First-principles data

Within RPBE-D3//r²SCAN+rVV10, RuCp2 adsorbed on bare tetragonal SrTiO3(001), SrO-ended (molecular adsorption, coverage 0.83 nm⁻²) (remark: not checked against measurements; the real surface's reconstruction is left out) is found to have a binding energy to the surface (negative if bound) of -1.21 eV. Within RPBE on rescaled rev-vdW-DF2 geometries, a layer of atomically adsorbed O on the RuAl(110) face terminated by both Al and Ru (10.5 × 10¹⁴ O atoms/cm²) (remark: the same calculation in rev-vdW-DF2 missed its lab check on pure metals) is found to have a mean adsorption energy per adsorbed O atom with respect to gaseous H2O minus H2, negative = exothermic of -0.29 eV. Within PBEsol ΔSCF on r²SCAN+rVV10 geometries, a surface Ir atom (bonded to O and 9 Ir, and to C of the adsorbate; 1.0 Å below the adsorbate-free surface's top heavy atom) beside intact adsorbed CoCp(CO)2 on p(2×2)-O/Ir(111) (0.25 ML, fcc hollow) (surface concentration Γ = 0.98 nm⁻²) (remark: its lab check passed, but had no case like this; at best metastable, as a reacted form is lower; a bond of the surface opens) is found to have an Ir 4f7/2 core-level binding energy (CLBE, Fermi-level reference, aligned to one measured peak) of 61.04 eV and a binding energy offset of the iridium 4f7/2 photoemission peak from the substrate's own peak of 0.23 eV. Within harmonic transition-state theory on r²SCAN+rVV10//rev-vdW-DF2, Al(CH3)2ClI* + ZrI3* → Zr(CH3)I3* + Al(CH3)ClI* over Al-terminated ZrAl3(110) in the D0_23 structure (remark: the same calculation in rev-vdW-DF2 missed its lab check on barriers; the barrier may be too low, as DFT didn't follow the whole path) is found to have a log10 of the site-normalized forward rate constant in s⁻¹ at unit coverages, 200 °C of 1.7, a log10 of the site-normalized forward rate constant in s⁻¹ at unit coverages, 300 °C of 3.5, a log10 of the site-normalized forward rate constant in s⁻¹ at unit coverages, 400 °C of 4.7 and a log10 kb (s⁻¹ per site, unit coverages) at 300 °C of -2.6. The etch step (*O)3SiF + HF(g) → (*O)2SiF2 + *OH (HF breaking the Si-O back bond; biaxially strained by -4%) on α-cristobalite SiO2(101) with 4.9 single silanols per nm² (1.50 nm² cell) was studied in rev-vdW-DF2//r²SCAN+rVV10 (remark: r2SCAN+rVV10 missed its lab check on barriers), where its Ea (from the adsorbed state) equals 1.58 eV, its transition-state energy relative to the separated reactants equals 0.93 eV and its reverse barrier equals 0.69 eV. Oxygen hopping between interstitial positions in titanium monocarbide in Fm-3m (kick-out configuration with O in place of C at the energy minimum, taken at the highest saddle for 3D migration, with 4 C and 4 Ti around O) was studied in r2SCAN, where its lower local-mode energy ħω_⊥ of oxygen transverse to the path (frozen host) equals 71 meV and its higher O vibrational frequency ħω normal to the jump path in a rigid host lattice equals 71 meV. Within r²SCAN on HSE06 geometries, the nitrogen-nitrogen pair (N_O–N_O) in disilicon dinitride oxide in Cmc21 (charge -1, spin 1/2, about Cs symmetry, nucleus: O with 2 Si at 1.62 Å, 5.19 Å from the atom with the most spin, mean of 2 alike) (remark: this charge is never the stable one) is found to have a ¹⁷O quadrupolar coupling constant CQ of -5.06 MHz and a Voronoi spin population of the atom of 0.003 electrons. Within r²SCAN + T-matrix and Boltzmann transport, interstitial Mo in BN in F-43m (neutral) (remark: this method missed its lab check) is found to have a phononic thermal conductivity at 300 K with 1 × 10¹⁷ defects per cubic centimeter of 806 W/m·K, a κL at 300 K with 1 × 10¹⁸ defects/cm³ of 745 W/m·K, a phononic thermal conductivity at 300 K with 1 × 10¹⁹ defects per cubic centimetre of 492 W/m·K and a lattice contribution to the thermal conductivity at 300 K with 1 × 10²⁰ defects per cm³ of 174 W/m·K. Within r²SCAN+rVV10, the reaction Al-N + H2 → Al-H + H-N of one molecule with one Al-N bond in Al3O3N in the amorphous state (product, typical Al–N bond of 1.89 Å, attacked Al: 1 O, 3 N, leaving N: 4 Al at 82°/88°/114° to the bond) (remark: a learned potential made the glass; other bonds change too; the attacked bond doesn't fully break) is found to have a Bader atomic charge Q of the attacked aluminum centre of 2.43 e, an atoms-in-molecules (AIM) net charge of the leaving nitrogen of -2.01 e, a Bader charge on the attacking H atom of the molecule of -0.80 e and an atoms-in-molecules (AIM) net charge of the transferred hydrogen of 0.40 e. Within r²SCAN+rVV10 with PBEsol's Born charges and ε∞, PbTiO3 perovskite (epitaxial (110) film, 0% misfit strain, single-domain P1 phase, pseudocubic frame with a ≤ b, at 0 K and constant strain) (remark: this method missed its lab check; the cell is polar, so this may be a frozen ferroelectric's response) is found to have an out-of-plane dielectric constant between fields of ±1 MV/cm of 82.5, an electric-field-induced polarisation at 1 MV/cm along the stiffer of the two film-normal directions of 6.44 μC cm⁻² and an energy-storage density W at 1 MV/cm normal to the film in the stiffer sense of 3.13 J/cm³. Within r²SCAN+rVV10, the band of the rock of CH2 bonded to C and S (mixed with the rock of CH3 bonded to C; one mode per cell) at the reacting site after the step EtSH → SEt* + H* (EtSH dissociates at a bond to H) on pristine W(110) (cell covering 1.1 square nanometres) (remark: the product may have lower forms) is found to have a share of the assigned vibration in the band of 68 %. Carbon-site platinum (Pt_C) in molybdenum monocarbide in P-6m2 was studied in RPBE on r²SCAN geometries (remark: not checked against measurements), where its Pt impurity formation energy, referenced to bulk Pt and diamond equals 6.74 eV. The reaction Si-O + HCl → Si-Cl + H-O of one molecule with one Si-O bond in amorphous SiOₓ with x = 1.75 (modelled as Si40O70) (at one 1.65 Å bond picked for a low transition state, with the attacked Si bonded to 3 O and 1 Si, and the leaving O to 2 Si at an angle of 135° to the bond) was studied in transition-state theory on r²SCAN+rVV10 (remark: not checked against measurements; the glass is a bond-switching model; rough, as the saddle's unstable mode wasn't resolved; no tunnelling or back reaction), where its decadic logarithm of the kinetic prefactor in s⁻¹ with the zero-point vibrational term at 25 °C equals 11.1, its log10 of the rate constant in s⁻¹ from the pre-reaction complex at 400 °C equals 7.3, its log10 of the reaction rate per bond in s⁻¹ at 400 °C, in equilibrium with the gas at 1 bar equals 2.4, its decadic logarithm of the kinetic prefactor in s⁻¹ with the zero-point vibrational term at 400 °C equals 11.7, its log10 of the rate constant in s⁻¹ from the pre-reaction complex at 900 °C equals 9.4 and its log10 of the reaction rate per bond in s⁻¹ at 900 °C, in equilibrium with the gas at 1 bar equals 3.7. Within LAK on r²SCAN geometries, an O atom (bonded to 2 Ga and 1 Zn; 3.84 Å from the defect) at interstitial H (charge -1; as a hydroxyl; nearest metals Ga at 2.3 Å, Zn at 2.4 Å, Zn at 2.6 Å, Zn at 2.7 Å and Zn at 3.0 Å) in amorphous Ga-Zn-O with Ga:Zn = 1:2 (remark: such values missed their lab check; a learned potential made the glass; metals trap two of the electrons, and in HSE06 such forms are almost never as stable as charge +1; includes a lasting rearrangement of the glass) is found to have a ¹⁷O C_Q of 4.37 MHz. A surface O atom (bonded to 2 La, and to Si of the adsorbate; 0.1 Å above the adsorbate-free surface's top heavy atom) beside reacted SiHCl3 (split into Cl2HSi (on O) and Cl (on La)) on hexagonal La2O3(0001) hydroxylated to 10.0 OH groups/nm² (surface concentration Γ = 0.83 nm⁻²) was studied in r²SCAN ΔSCF on r²SCAN+rVV10 geometries (remark: its lab check passed, but had no case like this; one of several forms of this termination; the surface is metastable, as it has a lower form; the substrate's O line converged slowly; other products may be lower), where its O 1s CLS in the initial-state approximation, relative to the substrate peak equals 1.37 eV. the aqueous cleavage of the Si-N bond of Si(OH)3-NH2 (a cluster model of silicon nitride) by HF2⁻ (2 further explicit waters, etchant at 1 mol/L, associative path) was studied in ωB97M-V/SMD//B3LYP-D4 (remark: this method missed its lab check; ωB97M-V's Si-N barriers are far below those from measured etch rates), where its activation free energy at 25 °C (largest rise from the reactants or any earlier minimum) equals 39.4 kJ/mol, its log10 of the reaction rate per bond in 1/s from the Eyring equation at 25 °C with 1 M etchant equals 5.9 and its Eyring log(k2/M⁻¹ s⁻¹) per bond at 25 °C and infinite dilution equals 5.9. GaAlAs2 (space group P-4m2) with 6.25% of the As atoms replaced by Te (1.4×10²¹ cm⁻³) (ordered alloy phase, periodic dopants in the neutral charge state, undoped r2SCAN lattice vectors, spin-orbit effects omitted) was studied in TASK on r²SCAN geometries (remark: not checked against measurements; the sampled k-points may miss some valleys), where its Fermi energy measured from the bottom of the conduction band equals 0.576 eV. The etch step CF4(g) → CF (on 3 Nb) + 3 F (each on 3 Nb) (CF4 breaking its C-F bond) on pristine Nb(110) surface (simulation cell with a 1.23 nm² cross-section parallel to the surface) was studied in transition-state theory on RPBE//r²SCAN+rVV10 (remark: not checked against measurements), where its log10 of the pseudo-first-order rate constant in s⁻¹ per free site, from the gas at 1 Torr and 25 °C equals -18.0, its log10 of the pseudo-first-order rate constant in s⁻¹ per free site, from the gas at 1 Torr and 250 °C equals -8.7 and its log10 of the pseudo-first-order rate constant in s⁻¹ per free site, from the gas at 1 Torr and 600 °C equals -3.6. Within RPBE on r²SCAN geometries, titanium-site sodium (Na_Ti) in TiTaN2 in I41/amd (chemically ordered alloy) (remark: not checked against measurements) is found to have a dissolution energy of Na with elemental bulk Na and Ti as reference states of 1.79 eV. the gas-phase reaction Si(CH3)3(OCH3) + SiCl(OSiH3)3 → SiCl(CH3)3 + Si(OCH3)(OSiH3)3 (second reactant: a molecular model of a chloride; surface modeled: silica) was studied in PW6B95-D3(BJ)//ωB97X-D3(BJ) (remark: not checked against measurements), where its enthalpy change from reactants to products at 298 K equals -24.7 kJ/mol. Within LAK on r²SCAN geometries, carbon-doped GaP (F-43m) with a dopant concentration of 3.9×10²⁰ atoms/cm³ (1.56% of the gallium replaced) (regularly spaced neutral dopants, constrained to the pristine r2SCAN cell, no SO coupling) (remark: not checked against measurements) is found to have a conduction valley offset ΔEL from the band edge (undoped host) of 0.229 eV, a doping-induced shift of the L valley relative to the conduction band edge of 0.054 eV and an energy of the zone-centre electron valley measured from the conduction-band edge, without doping of 0.660 eV. Within PBEsol on r²SCAN+rVV10 geometries, a freestanding (011)-oriented monoclinic Hf0.5Zr0.5O2 (P21/c) thin film with a thickness of 8 cation layers (alternating Hf and Zr planes, 1 HCl adsorbed per 38 Å² cell on each surface) (remark: not checked against measurements; sensitive to the arrangement of H) is found to have a magnitude of the vacuum potential step across the slab of 0.08 eV. AlH3(N(CH3)3) adsorbed on Al/Sc-terminated Al3Sc(111) precovered with 7.7 Br per nm² (1.16 nm² of surface per periodic cell) was studied in RPBE//rev-vdW-DF2 (remark: the same calculation in rev-vdW-DF2 missed its lab check on clean surfaces; an adsorbed state may be short-lived; only a state on top of the layer, and a chemisorbed one may have been missed; it may split as it lands), where its ΔE_ads (negative for stable adsorption) equals 0.15 eV. Within HSE06, an O vacancy near the interface of amorphous Y2O3 on amorphous SiO2 (5.3 Å into the amorphous Y2O3 from interface 1, at a site bonded to 3 Y, Fermi level at the VBM of amorphous Y2O3, against O2 molecules) (remark: one site in one model; a lower structure may be missing; not checked against measurements) is found to have a formation energy (q = +2) of -1.36 eV.